Computed values

Task: estimate the DFT (r2SCAN) result for Ga4Zr3Y2 [P2_1/c, monoclinic].
Answer: T_C 180 K, mean-field ordering temperature 269 K, Curie-Weiss temperature θ_CW 239 K, magnon stiffness 591 meV Å² and exchange stiffness A 2.7 pJ/m